First-principles data

formula & space group & functional & Wulff-averaged surface energy from slabs optimized solely with a machine-learned force field [J m⁻²] & fraction of the equilibrium crystal shape covered by its dominant {hkl} family, from slabs relaxed only with a machine-learning potential [%] & Wulff shape flatness (slabs relaxed with an MLIP only) & Wulff shape elongation (slabs relaxed with an MLIP only) & Wulff shape sphericity from slabs relaxed only with a machine-learned potential \\
\hline
LaRh$_2$P$_2$ & P4/nmm & PET-OMat, on slabs that it relaxed and DFT didn't & 0.93 & 25 & 1 & 1.11 & 0.96 \\
BaCu2Al & R-3m & PET-OMat, on slabs that it relaxed and DFT didn't & 0.66 & 29 & 1.45 & 1 & 0.93 \\
HfSiSe & P4/nmm & PET-OMat, on slabs that it relaxed and DFT didn't & 0.14 & 92 & 24.08 & 1 & 0.27 \\